First-principles data

[DD-RSH-CAM] rutile MgF2 (P42/mnm), interstitial O (remark: the guest may have taken a host atom's site): distance from the O atom to its nearest neighbour, Mg (charge -2) = 1.87 Å